| Crystal | Case | Theory | Remark | Result |
|---|---|---|---|---|
| clean Cu(111) surface | tetrakis(dimethylamido)hafnium adsorbed on a full inhibitor layer of butanethiol (bound by BuSH → C4H9S* + ½ H2; 6.1 per nm²), less one molecule per cell,, surface cell area 1.48 nm² | transition-state theory on r2SCAN+rVV10 | not checked against measurements; with estimated vibrations | log10(k_des/s⁻¹) for molecular desorption at 150 °C 12.1 |
| surface-hydroxylated (0001) α-Al2O3 (areal density of bridging OH = 15.3 nm⁻²) | Br atom (bonded to Hf; accepting 2 H bonds from O; one of 4 alike) of intact adsorbed HfBr4, adsorbed at a surface density of 0.73 × 10¹⁴ per cm² | r2SCAN+rVV10 | - | d(Br–Hf) 2.64 Å; d_min(H···A) for H-bonds accepted from O 2.45 Å; vertical distance above the highest heavy atom of the adsorbate-free surface 2.8 Å |
| clean (100)-oriented TiN surface | reaction Ru(EtCp)(dmpd) → Ru(dmpd)* + EtCp* (Ru(EtCp)(dmpd) = (2,4-dimethylpentadienyl)(ethylcyclopentadienyl)ruthenium) at a full inhibitor layer of ethanol (bound by EtOH → C2H5O* + ½ H2; 6.7 per nm²), less one molecule per cell,, surface cell area 1.78 nm², p = 10 Pa | transition-state theory on r2SCAN+rVV10 | not checked against measurements; a surface atom is drawn up, over an unknown barrier; from a constrained structure, not a true saddle; its electronic state is in doubt; the final products' energy is unknown; with estimated vibrations | log10(r_net / s⁻¹) per site at 150 °C, competing reactions neglected -42.4; log10(r_net / s⁻¹) per site at 250 °C, competing reactions neglected -34.6; log10(r_net / s⁻¹) per site at 350 °C, competing reactions neglected -29.2 |
| gas-phase reaction HfCpCl3 + cyclo[OSiH2OSiH2OSiH2] → Hf(OSiH2OSiH2OSiH2(cyclo[CHCHCHCHCH]))Cl3 | second reactant: a molecular model of a siloxane ring of three Si; surface modeled: silica | ωB97X-D3(BJ) | the new group bends back onto the metal, which a surface may not allow | charge on the hafnium centre in the product by Hirshfeld partitioning 0.68 e; Hirshfeld charge of the reaction-site Si atom in the product 0.39 e |
| a parallel bilayer of BN sliding from Ab Bc to Ab Ca stacking | at -1% biaxial strain, sites lettered from the bottom, anions in capitals | LDA | not checked against measurements | cell parameter a (kept at the isolated-layer value, including the applied strain) 2.465 Å; change in the electrostatic potential step (top vacuum minus bottom vacuum) -286.4 mV; switchable 2D polarisation (half the magnitude of the change in vertical dipole per unit area) 1.268 pC/m; interlayer sliding barrier 4.43 meV per unit cell; sliding energy barrier per unit area 0.841 meV/Å^2; max. interlayer shear stress 295 MPa |
| amorphous Si2N2O with 1.7 NH2, 3.4 OH and 3.4 NH per nm² | reaction O-H* + SiCl4 → O-SiCl3* + HCl, 1.18 nm² cell, gas at 10 Pa | transition-state theory on HSE06-D3(BJ)//r2SCAN+rVV10 | r2SCAN+rVV10 missed its lab check on sticking probabilities; its edge-sharing tetrahedra may be unusually reactive; one patch of a glass that a learned potential made; the slab has a lower form; with estimated vibrations | Arrhenius activation energy at 250 °C, relative to the adsorbed state 0.45 eV; log10[k(250 °C)/s⁻¹] for the adsorbed precursor state reacting 6.8; log10 k_r (reverse reaction, k_r in s⁻¹) at 250 °C 6.0; log10 of the reaction probability at 250 °C -4.6 |
| Co(CO)3(NO) adsorbed on fluorinated monoclinic HfO2(-111), with 18.3 F per nm² | coverage 0.76 per nm², intact | r2SCAN+rVV10 | the surface is metastable, as it has a lower form | net Bader charge of the adsorbate 0.02 e; adsorption-induced vacuum level shift -0.11 eV |
| reaction Ni(acac)2* → Ni(CH3C(O)CHC(CH2)O)(acac)* + H* on Ni/Si-terminated NiSi(111) precovered with 2.6 Si per nm² | 1.54 nm² cell, acac: acetylacetonate | harmonic transition-state theory on RPBE//rev-vdW-DF2 | may be too fast, as any rise to the separated fragments isn't counted | common logarithm of the reaction probability per molecule striking the surface from the gas at 300 °C -23.8 |
| aqueous [Sb(C2O4)(OH)(H2O)] | distorted seesaw, singlet, ligand bound by 2 carboxyl O; ligand, in any protonation state: oxalate | B3LYP-D4/C-PCM with no outer waters | - | harmonic frequency of the highest-energy normal mode 3800 1/cm |
| In-Ga-Zn oxide (amorphous, 1:4:1 metal atomic ratio) | Ga atom (with a share of the trapped electrons; neighbours O at 1.87, 1.89 and 1.93 Å; nearest metal In at 2.60 Å; 3.46 Å from the defect) at interstitial H (charge -1; as a hydroxyl; nearest metals Ga at 2.4 Å, Ga at 2.4 Å, Ga at 2.5 Å, In at 2.7 Å and In at 2.9 Å) | LAK ΔSCF on r2SCAN geometries | not checked against measurements; a learned potential made the glass; metals trap two of the electrons, and in HSE06 such forms are almost never as stable as charge +1; includes a lasting rearrangement of the glass; without the cell's charged background, about 0.2 eV higher per unit of positive charge | Ga 2p core-level binding energy shift relative to the Ga average in the defect-free film -0.46 eV |
| amorphous SiO2 with 4.1 OH per nm² | band of the rock of CH3 bonded to C (mixed with the skeletal bend at N bonded to two C and Hf; skeletal bend at Hf bonded to three N and O; the 3rd highest in wavenumber of 3 such; one mode per cell) at the reacting site before the step O-H* + O-Hf(NEtMe)3* → (O)2Hf(NEtMe)2* + HNEtMe (earlier: Hf(NEtMe)4 binds at O-H and loses NEtMe as HNEtMe), 1.5 nm² cell | GGA-PBEsol | not checked against measurements; one small patch, and a learned potential made the glass | surface-normal component of the infrared intensity per cell 1.1 km/mol |
| amorphous InGaZnO4 with 6.9 OH per nm² | C atom (bonded to 3 H and O) of intact adsorbed MeOH, coverage 0.86 per nm² | PBEsol ΔSCF on r2SCAN+rVV10 geometries | its lab check passed, but had no case like this; one small patch, and a learned potential made the glass; the surface is metastable, as it has a lower form; at best metastable, as a reacted form is lower | C 1s BE (vs. E_vac of the adsorbate-free surface, one-point calibration to experiment) 291.56 eV |